Crystal  Case  Functional  Remark  ⁶⁷Zn isotropic hf coupling [MHz]  Smallest-magnitude ⁶⁷Zn A-tensor principal component [MHz]  Principal ⁶⁷Zn hyperfine coupling constant of intermediate magnitude [MHz]  Largest-magnitude principal value of the ⁶⁷Zn hyperfine tensor [MHz]
amorphous multicomponent oxide with In, Ga and Zn cations in a mole ratio of 1:1:4  Zn atom (neighbours O at 1.90, 1.95, 2.01 and 2.06 Å; nearest metal Zn at 2.81 Å; 4.79 Å from the defect) at an O vacancy holding one H (charge 0; as H on metal; the missing O was bonded to 1 In and 2 Zn; nearest metals Zn at 1.6 Å, In at 2.1 Å, In at 2.5 Å, Ga at 3.0 Å and Zn at 3.0 Å)  HSE06 on r2SCAN geometries  not checked against measurements; a learned potential made the glass; the isotropic part lacks core polarization; this form is never the stable one in HSE06  12.3  11.7  11.8  13.5